Compound & Symmetry & Case & Method & Remark & Result \\
\hline
gas-phase dissociative ionization e⁻ + SnMe(NMe2)2 → Sn(NMe2)2 + CH3⁺ + 2 e⁻ & - & - & r2SCAN-D4//ωB97X-D3(BJ) & not checked against measurements & thermochemical threshold energy at 0 K 11.07 eV \\
c-[C(CCH)CCHCHCH]* + O* → c-[C(CCH)CCCHCH]* + OH* on Ir(211) & - & - & optB88-vdW//rev-vdW-DF2 & not checked against measurements & reaction energy (each species adsorbed separately) 0.62 eV \\
gas-phase dissociation Rh(CO)(CNMe)⁻ → Rh(CNMe)⁻ + CO & - & CNMe: methyl isocyanide & ωB97M-V//ωB97X-D3(BJ) & not checked against measurements; unsure, as CCSD(T) disagrees & dissociation energy at 0 K 2.33 eV \\
HF(a) → F(a) + H(a) on the Ru(0001) surface predosed with oxygen to a coverage of 9.8 atoms/nm² & - & slab cell with a surface area of 1.02 nm² & harmonic transition-state theory on optB88-vdW//rev-vdW-DF2 & the same calculation in rev-vdW-DF2 missed its lab check on clean surfaces' barriers & log10 of the forward rate constant in s⁻¹ (200 °C) 3.9; log10 of the forward rate constant in s⁻¹ (300 °C) 5.5; log10 of the forward rate constant in s⁻¹ (400 °C) 6.6; log10 of the backward rate constant in s⁻¹ (300 °C, per site at unit coverages) 7.1; log10 of the reaction probability per collision from the gas (300 °C, if the layer doesn't block it) -6.1 \\
a-Si$_{3}$N$_{4}$ surface bearing 4.3 NH$_{2}$ groups and 4.3 NH groups per nm² & - & reaction MoOF4 → MoOF3* + F* at a full inhibitor layer of acetic acid (bound by AcOH + NH2* → C2H3O2* + NH3; 4.3 per nm²), in-plane cell area 1.16 nm² & rev-vdW-DF2//r2SCAN+rVV10 & not checked against measurements; its edge-sharing tetrahedra may be unusually reactive; one patch of a glass that a learned potential made; other bonds change too; the slab has a lower form & reaction energy (from the separated reactants to the adsorbed products) -1.15 eV \\
bare TiN (100) substrate & - & N atom (in C9H17HfN2; bonded to 2 C and Hf, and to Ti of the surface; one of 2 alike) of the adsorbed product of the step HfCp(NMe2)3 → Hf(C5H5)(NMe2)2* + NMe2*, at a coverage of 0.86/nm² & r2SCAN on r2SCAN+rVV10 geometries & the program warned about the relaxation's electronic state; the product may have lower forms & Bader charge of N (ground state) -1.31 e \\
cyclo-[C(CH$_{2}$CH$_{3}$)(SiI$_{3}$)CHCHCHCH] on Si-terminated CoSi$_{2}$(111) & - & - & detailed balance with unit sticking on r2SCAN+rVV10//rev-vdW-DF2 & the same calculation in rev-vdW-DF2 missed its lab check on binding energies & log10 of the desorption rate constant in s⁻¹ (200 °C) 10.3; log10 of the desorption rate constant in s⁻¹ (300 °C) 11.7; log10 of the desorption rate constant in s⁻¹ (400 °C) 12.6 \\
4H-SiC & P6$_{3}$mc & defect pair of Cl replacing C and a Si-on-C antisite defect, 4H polytype, charge +3, C1 symmetry, local vibrational mode: the 2nd highest of 2, in a phonon gap & RPBE at r2SCAN's lattice & its lab check passed, but had no case like this & harmonic wavenumber 677 cm-1 \\
amorphous In-Ga-Zn oxide (In:Ga:Zn = 3:1:2) & - & Zn atom (bonded to 4 O at 1.90 to 2.04 Å), defect-free, quenched sample 7 & r2SCAN & such values missed their lab check; a learned potential made the glass & quadrupole coupling C_Q of ⁶⁷Zn 14.9 MHz; field-gradient asymmetry η 0.78 \\
amorphous oxide of In and Zn in the atomic ratio 1:2 & - & Zn atom (bonded to 5 O; 3.86 Å from the defect) at an O vacancy holding one H (charge -1; as H on metal; the missing O was bonded to 1 In and 3 Zn; nearest metals In at 1.9 Å, Zn at 1.9 Å, Zn at 2.3 Å, Zn at 2.4 Å and Zn at 3.6 Å) & r2SCAN & not checked against measurements; a learned potential made the glass; it may ionize in a larger cell; metals trap two of the electrons, and in HSE06 such forms are almost never as stable as charge +1; without the cell's charged background, about 0.2 eV higher per unit of positive charge; with the core hole its sign may differ & initial-state Zn 1s binding-energy shift (relative to its element's mean in the defect-free film) -0.48 eV; initial-state Zn 1s binding-energy shift (relative to the same atom without the defect) 0.00 eV \\
bare (110)-oriented molybdenum surface & - & N atom (bonded to N, and to 3 Mo of the surface; one of 2 alike) of intact adsorbed N2, at a coverage of 0.89/nm² & PBEsol ΔSCF on r2SCAN+rVV10 geometries & - & core-level N 1s binding energy (from the Fermi level, calibrated to one measured line) 398.63 eV \\
gas-phase reaction AlH2I → AlH2 + I & - & - & CCSD(T)//PBE0-D3(BJ) & not checked against measurements & reaction enthalpy at 298 K 351.8 kJ/mol \\
LiAl & Fd$\bar{3}$m & Li self-interstitial & r2SCAN + defect scattering theory & not checked against measurements; may not be converged with the cell's size; a host atom left its site as it relaxed; another form has nearly the same energy & residual resistivity in the dilute limit 28.5 μΩ cm per at.% \\
SiO$_{2}$(101) (α-cristobalite, single SiOH: 4.9 nm⁻²) & - & Hf atom (bonded to 4 I, and to O of the surface) of intact adsorbed HfI4, at a coverage of 0.61/nm² & r2SCAN on r2SCAN+rVV10 geometries & - & Bader charge of Hf (ground state) 2.06 e; Bader charge of Hf (with the core hole, counting its charge) 1.83 e; adsorbate's gain of Bader electrons with the core hole (which overstates the charge transfer) 0.11 \\
dimer-reconstructed Si(100)-(2×1) surface with each dimer atom capped by one F & - & etch step F2(g) → F (on a further Si and a further Si) + F (on its neighbour Si), with the surface's Si-Si parted (the first reaction of F2 near the Ge-Si dimer bond of (*Si)2(*SiF)GeF; Ge in place of the reacting Si atom), 1.18 nm² slab cell & transition-state theory on r2SCAN+rVV10 & this method missed its lab check on barriers; another bond may react more easily & log10 of the rate of crossing the barrier in s⁻¹ (from the gas at 1 Torr, per free site, 250 °C) 4.2; log10 of the rate of crossing the barrier in s⁻¹ (from the gas at 1 Torr, per free site, 600 °C) 3.8 \\
fluorine–tantalum neutral-atom pair in isolation & - & lowest state found, head-on (180° c.m. scattering), c.m. energies & scalar-relativistic ωB97M-V & not checked against measurements & distance of closest approach (at 300 eV) 0.692 Å; distance of closest approach (at 1000 eV) 0.4923 Å; distance of closest approach (at 3000 eV) 0.3367 Å \\
single silver adatom on suspended monolayer PtS$_{2}$ (1T polytype) without defects & - & - & r2SCAN+rVV10 & this method missed its lab check & binding energy (at its deepest site, against the free atom, positive if bound) 1.39 eV; energy relative to bulk Ag (at its deepest site) 1.78 eV \\
substitutional Se on the S site in freestanding 2H-WS$_{2}$ monolayer & - & - & rev-vdW-DF2 & - & most stable charge with Fermi level in mid gap 0.00 e \\
rupture of the Si–N bond of Si(NHSiH$_{3}$)$_{3}$-NH$_{2}$ (a model cluster for silicon nitride) by a water molecule with the aid of the F⁻ anion in aqueous solution & - & 3 additional explicit water molecules, 1 M etchant, associative mechanism & ωB97M-V/SMD//B3LYP-D4 & this method missed its lab check; the change with temperature is unreliable; ωB97M-V's Si-N barriers are far below those from measured etch rates & Gibbs energy barrier at 80 °C (largest rise from the reactants or any minimum reached first) 116.3 kJ/mol; log10 of the Eyring rate per bond in s⁻¹ (80 °C, 1 mol/L of etchant) -4.3 \\
La-for-Hf substitution in a metal-insulator-metal structure (TiN(111) electrodes, orthorhombic Hf$_{0.5}$Zr$_{0.5}$O$_{2}$, 5.6 excess O per nm²) & - & defect density 6.3×10¹³ cm⁻², site with O coordination number 7 in orthorhombic-phase Hf$_{0.5}$Zr$_{0.5}$O$_{2}$, 7.7 Å from the outer plane of the electrode at interface 1 & HSE06 & one site in one model; includes a false magnetism of the electrode & charge state at the electrode's Fermi level -1 e; number of Bader electrons that the electrode gains from the defect -0.46; length of the La atom's shortest bond, to O 2.25 Å; Bader charge of the La atom 2.18 e \\
amorphous 1:2:1 indium-gallium-zinc oxide & - & O atom (bonded to 3 In; 3.55 Å from the defect) at an O vacancy holding one H (charge -1; as H on metal; the missing O was bonded to 1 In, 2 Ga and 1 Zn; nearest metals Ga at 1.6 Å, In at 1.8 Å, Ga at 2.1 Å, Zn at 2.6 Å and Zn at 3.6 Å) & HSE06 on r2SCAN geometries & such values missed their lab check; a learned potential made the glass; metals trap two of the electrons, and in HSE06 such forms are almost never as stable as charge +1 & quadrupole coupling C_Q of ¹⁷O 6.12 MHz \\
H loss from cyclo[CCH(O)CH$_{2}$CH$_{2}$CCHCH$_{2}$CH$_{2}$]* to the surface, giving cyclo[CCH(O)CH$_{2}$CH$_{2}$CCHCH$_{2}$CH]* + H*, on Rh(111) & - & - & harmonic transition-state theory on RPBE//rev-vdW-DF2 & - & log10 of the forward rate constant in s⁻¹ (200 °C) 10.5; log10 of the forward rate constant in s⁻¹ (300 °C) 11.0; log10 of the forward rate constant in s⁻¹ (400 °C) 11.3; log10 of the backward rate constant in s⁻¹ (300 °C, per site at unit coverages) 7.1 \\
the gas-phase ion-pair formation e⁻ + Al(CF3)Cl2 → Al(CF3)Cl⁺ (rearranged) + Cl⁻ + e⁻ & - & - & CCSD(T)//ωB97X-D3(BJ) & not checked against measurements & thermochemical threshold energy at 0 K 7.81 eV \\
gas-phase dissociative electron attachment e⁻ + Hacac → CH3C(CH)OH⁻ + CH3CO & - & parent molecule: acetylacetone (enol) & ωB97M-V//ωB97X-D3(BJ) & not checked against measurements & thermochemical threshold energy at 0 K 3.53 eV \\
Rh(CO)* → Rh* + CO* on the Al/Rh-terminated (110) surface of RhAl & - & - & rev-vdW-DF2 & this method missed its lab check & activation barrier from the adsorbed reactant 0.42 eV \\
gas-phase reaction Al(N(CH3)2)2Cl → AlH(N(CH3)2)Cl + CH3NCH2 & - & - & r2SCAN+rVV10//PBE0-D3(BJ) & the same calculation in ωB97M-V missed its lab check on main-group barriers; the saddle lies below the separated products & activation enthalpy at 298 K (one step) 158.7 kJ/mol \\
amorphous 5:1:6 indium-gallium-zinc oxide & - & Zn atom (bonded to 4 O; to 5 O without the defect; 2.38 Å from the defect) at an O vacancy holding one H (charge +1; as H on metal; the missing O was bonded to 2 In and 2 Zn; nearest metals Zn at 2.0 Å, In at 2.3 Å, Zn at 2.4 Å, In at 2.5 Å and Zn at 2.9 Å) & r2SCAN & not checked against measurements; a learned potential made the glass; without the cell's charged background, about 0.2 eV higher per unit of positive charge; with the core hole its sign may differ & initial-state Zn 1s binding-energy shift (relative to its element's mean in the defect-free film) 0.44 eV; initial-state Zn 1s binding-energy shift (relative to the same atom without the defect) 0.73 eV \\
amorphous hydrogenated carbon (a-C:H) containing 36 at.% hydrogen (C$_{96}$H$_{54}$ model) & - & reaction C=C + HF → C(F)-CH of one molecule with one C=C bond, lowest value found among bonds of this type & PBE0-D3(BJ) on r2SCAN+rVV10 geometries & the same calculation in r2SCAN+rVV10 missed its lab check on reaction energies; the glass is a bond-switching model & reaction energy (from the free gas and the empty glass, negative if favourable) -1.29 eV \\
amorphous 4:2:3 indium-gallium-zinc oxide & - & Ga atom (bonded to 4 O; 3.68 Å from the defect) at an O vacancy holding one H (charge -1; as H on metal; the missing O was bonded to 3 In; nearest metals In at 1.4 Å, In at 2.1 Å, In at 2.3 Å, Zn at 2.9 Å and Zn at 3.3 Å) & HSE06 on r2SCAN geometries & such values missed their lab check; a learned potential made the glass; it may ionize in a larger cell; metals trap two of the electrons, and in HSE06 such forms are almost never as stable as charge +1; the sign means little, as η is near 1 & quadrupole coupling C_Q of ⁷¹Ga 16.4 MHz \\
zincblende InP & F$\bar{4}$3m & P vacancy defect, N↑ − N↓ equivalent to 0 μB at q = +3 and 1 μB at q = +2 & HSE06 & one charge is never the lowest (negative U) & mass-weighted displacement ΔQ between the charge states (+3/+2) 6.98 amu^½ Å; largest displacement of an atom between the charge states (+3/+2) 0.33 Å \\
GaN(10$\bar{1}$0) surface with one terminal Ga-F bond per top-layer Ga and one terminal N-H bond per top-layer N & - & etch step *NH + HBr(g) → Br (on 1 Ga) + *NH-H (HBr splitting its H-Br bond), A$_{cell}$ = 0.99 nm² & r2SCAN+rVV10 & not checked against measurements & activation barrier (from the adsorbed state) 1.87 eV; transition-state energy (relative to the separated reactants) 1.37 eV; reverse barrier 0.56 eV \\
Al$_{2}$O$_{3}$ & R$\bar{3}$c & corundum phase, relaxed shear deformation on the (0001) plane in the [$\bar{1}$100] direction & r2SCAN & - & stiffness of the softest long-wavelength acoustic wave (at 14% shear strain) 70.4 GPa; stiffness of the softest long-wavelength acoustic wave (at 17.5% shear strain) 43.2 GPa \\